First-principles data

Q: What does r²SCAN with HSE06 band edges give for Ti3Co on amorphous SiO2 (remark: a learned potential made the glass; doubtful)?
A: The hole barrier is 5.57 eV.

Task: estimate the r²SCAN+rVV10 with HSE06 band edges result for ML Bi2Te3 contacted by Zn (10-10) (remark: this method failed a lab check: a barrier's change between two contacts, against spectra).
Answer: hole barrier 1.28 eV